Simulation summary

- CuInBr₄ (#82): AM05 K0 5 GPa
- Sb₂CrO₂S₃ (#139), ↑↓↑↓ spin stacking of (110) planes: hybrid DFT (HSE06) maximum local spin moment 2.976 μ_B